{"compound": "Cd1 Hg2 O4 Zn1", "space_group": "I-42m", "method": "PET-OMat-S (machine-learned potential)", "remark": "doubtful: the cell is unstable against strain in DFT", "second-order elastic constant C44 [GPa]": 20.67, "Poisson's ratio (Hill)": 0.415, "polycrystalline longitudinal sound velocity [km/s]": 3.760, "transverse sound velocity vt of the polycrystalline aggregate [km/s]": 1.435, "Debye temperature (elastic) [K]": 190.4}
{"compound": "vanadium digermanide", "space_group": "I4/mmm", "method": "PET-OMAD-S (machine-learned potential)", "second-order elastic constant C44 [GPa]": 130.8, "Poisson's ratio (Hill)": 0.211, "polycrystalline longitudinal sound velocity [km/s]": 5.980, "transverse sound velocity vt of the polycrystalline aggregate [km/s]": 3.620, "Debye temperature (elastic) [K]": 490.9}
{"compound": "w-boron nitride", "space_group": "P63mc", "method": "PET-OMAD-S (machine-learned potential)", "second-order elastic constant C44 [GPa]": 313.8, "maximum phonon frequency at Γ (simulation cell) [cm-1]": 1132, "Poisson's ratio (Hill)": 0.128, "polycrystalline longitudinal sound velocity [km/s]": 15.54, "transverse sound velocity vt of the polycrystalline aggregate [km/s]": 10.14, "Debye temperature (elastic) [K]": 1835, "experiment": "longitudinal speed of sound 16000 m/s (wurtzite, orientational average, inelastic X-ray scattering), transverse speed of sound 11450 m/s (wurtzite, orientational average, inelastic X-ray scattering), Debye temperature 1400 K (wurtzite, 300 K); BN (cubic, F-43m): Poisson's ratio 0.15"}
{"compound": "Al1 Cu1 O6 Sn2", "space_group": "R3", "method": "DFT-PBEsol", "second-order elastic constant C44 [GPa]": 61.99, "Poisson's ratio (Hill)": 0.311, "polycrystalline longitudinal sound velocity [km/s]": 6.436, "transverse sound velocity vt of the polycrystalline aggregate [km/s]": 3.370, "Debye temperature (elastic) [K]": 506.0}